Computed values

Compound, Symmetry, Method, "Mean linear thermal expansion coefficient at room temperature (full QHA, PBEsol) [ppm/K]", "Degree of compensation of positive thermal expansion by NTE modes at room temperature, calculated with PBEsol [%]"
Ni3Si7P10, Pmm2, PBEsol, 3.2, 42
ScAl2C2, P-3m1, PBEsol, 8.1, 0.0